Zr4Sn (No. 74), Y-for-Zr substitution (11-fold site), Y doping level: 6.25% by DFT-LDA => density of states within about 0.4 eV of the Fermi level 1.168 states/eV per atom
GaAlNP (No. 156) by PET-OMat-S (machine-learned potential) => formation energy -0.4 eV per atom
Ti2GaN MAX phase, Bi-for-Ga substitution, 1 out of 8 by DFT (PBEsol) => density of states within about 0.4 eV of the Fermi level 0.467 states/eV per atom
BaAuAl2Ge (No. 107) by HSE03 => density of states within about 0.4 eV of the Fermi level 0.278 states/eV per atom